Computed values

- cubic AgW₃ in Fm3̄m, cubic: vdW-DF-cx average DOS within approximately ±0.4 eV of the Fermi level 1.002 states/eV per atom, Γ-point frequency of the computational cell's topmost phonon branch 174.9 1/cm
- AlZn in P-6m2, Sn substituting for Al, 1 in 18: PET-OMat-S (machine-learned potential) substitution energy E_sub 0.81 eV